Computed values

- monoclinic Ag2CO3, [100] axis strained uniaxially by +0.75%: PBEsol energy relative to the unstrained structure 0.003 meV per atom, tension-positive uniaxial stress 0.265 GPa
- IrC4N2H4Br2 in Cmmm, orthorhombic: rVV10 shear modulus (VRH average) 16.90 GPa, polycrystalline Young's modulus (Hill) 43.89 GPa, ν (Hill average) 0.299
- Fe2Co3Pt in P-3m1, trigonal, [0001] axis strained uniaxially by +2.4%: WC D(E) averaged from about 0.2 eV below to about 0.2 eV above EF 0.856 states/eV per atom, DOS spin polarization near EF -42.57 %, maximum site-projected spin moment 2.633 μB
- ordered In0.5Al0.5As0.5Sb0.5 in Pmc21, orthorhombic: r²SCANh calculated bandgap 1.1 eV
- Rh2AgGe in Fm-3m, cubic: r2SCAN incompressibility 199 GPa
- Al2Sn2TeSe in P2/m: SG4 (remark: doubtful: it includes the strain energy of another functional's geometry) E_form -0.2 eV atom⁻¹
- BeNaAgSiSe4 in I-4, tetragonal, I-4 configuration, 33% heteroatomic pairs: HSE06 mean atomic volume 23 Å3/atom
- Bi5GeS4 in I4/m, tetragonal: PBEsol mean atomic volume 25 Å3/atom
- PtTl2F6 in P-3m1, trigonal: r2SCAN (remark: doubtful) direction-averaged hole mass mh (harmonic mean) 2.267 m0
- TaMnPd6 in P4/mmm, tetragonal, at a pressure of 5 GPa: r²SCAN-L D(E) averaged from about 0.2 eV below to about 0.2 eV above EF 0.270 states/eV per atom, DOS spin polarization near EF 28.40 %, maximum site-projected spin moment 4.066 μB
- SrPbCl6 in R-3m, on the lattice of SrPtCl6: LDA calculated bandgap 0.5 eV
- In4Al3P6Sb in R3m, rhombohedral: PET-OMat-S (machine-learned potential) (remark: without LO-TO splitting) highest optical phonon frequency at Γ 432 cm-1
- SrRuFeO6 in P-31c: HLE16 (remark: doubtful) direction-averaged hole mass mh (harmonic mean) 7.116 m0
- AgInTeSe in P1, triclinic, P1 configuration, 58% heteroatomic pairs: optPBE-vdW (remark: doubtful: it includes the strain energy of another functional's geometry) E_form -0.3 eV atom⁻¹
- Nb6FeRh in Pm-3, cubic: WC D(E) averaged from about 0.2 eV below to about 0.2 eV above EF 0.759 states/eV per atom
- SrZrTeO6 in P312, at 3 GPa: PBEsol direction-averaged hole mass mh (harmonic mean) 5.865 m0, 50th-percentile optical transition energy 8.774 eV